Simulation summary

[r²SCAN] InNi3N(111) (Pm-3m), NM calculation: surface energy = 1.5 J m-2
[r²SCAN] LaPd4B (Pnma), (210) surface: surface energy = 1.4 J m-2
[r²SCAN+rVV10] La32NTe23(211) (I-4): surface energy = 0.9 J m-2
[r²SCAN] beta-Si3N4(10-10) (remark: may be polar): surface energy = 2.6 J m-2; vs expt.: Si3N4 (phase not stated): mean surface energy 1.8 J/m² (clean powder)
[r²SCAN+rVV10] Mg2SI2 (P-3c1), (01-11) surface: surface energy = 0.2 J m-2
[r²SCAN] CaNaSbO4(100) (Pbcn): surface energy = 1.0 J m-2
[r²SCAN] RuZnLaSr3O8(001) (Amm2) (remark: may be polar): surface energy = 0.9 J m-2
[r²SCAN] Ru2Sr3O9(01-15) (R-3m): surface energy = 0.6 J m-2
[r²SCAN] Al3Ni2Sr(100) (Cmcm), NM calculation: surface energy = 1.3 J m-2
[r²SCAN] Ti6N7(010) (Cm): surface energy = 1.3 J m-2
[r²SCAN+rVV10] InGa3S6 (Pc), (101) surface (remark: may be polar): surface energy = 0.6 J m-2
[r²SCAN+rVV10] Hg5Cd12GeSe6S12 (Cm), (101) surface: surface energy = 0.4 J m-2
[r²SCAN+U+rVV10] Cu2O(71-1) (C2/m) (remark: may be polar): surface energy = 1.1 J m-2
[r²SCAN] Mn5V3Si16(110) (I4/mmm): surface energy = 1.6 J m-2
[r²SCAN] ZrFeSb (F-43m), (110) surface: surface energy = 1.4 J m-2
[r²SCAN] W3TaHf2(01-15) (R-3m): surface energy = 3.0 J m-2
[r²SCAN] Ga3Fe7(310) (C2/m): surface energy = 1.9 J m-2
[r²SCAN] Zr5In12Sn3 (I4/m), (121) surface: surface energy = 1.0 J m-2
[r²SCAN] SnZn14Cd7Mg13Se35(01-2) (P1): surface energy = 0.5 J m-2
[r²SCAN] Mg3ZnTe4 (I-42m), (102) surface: surface energy = 0.4 J m-2
[r²SCAN+rVV10] K3SbO3(210) (P213): surface energy = 0.5 J m-2
[r²SCAN] Sn2GeO6(20-3) (P21/c): surface energy = 1.5 J m-2
[r²SCAN+rVV10] AgBa6S5(021) (C2/m): surface energy = 0.6 J m-2
[r²SCAN] CrLiTe2(10-11) (P-3m1): surface energy = 0.5 J m-2